Computed values

Q: What does PBE0-D3(BJ) give for the gas-phase reaction Ni(CO)3(NH3) → Ni(CO)2(NH3) + CO?
A: The initial-state Ni-C bond length for the ligand that is lost is 1.779 Å, the Wiberg-Mayer bond order to the leaving group (total) is 0.72, the relaxed force constant of the bond that breaks is 247 N/m, the net charge on the dissociating ligand in the undissociated reactant from Bader analysis is -0.21 e and the electronic dissociation energy with fragments kept at their geometries in the reactant is 180 kJ/mol.